First-principles data

| Crystal | Space group | Method | Energy per unit area required to peel a layer from the bulk [meV/Å²] |
|---|---|---|---|
| Cs2TaNiAs2 | P-4m2 | r2SCAN+rVV10 | 18.8 |
| NiPS3 | C2/m | r2SCAN+rVV10 | 18.3 |
| V6MoSe14 | P6_3/m | r2SCAN+D4 | 18.7 |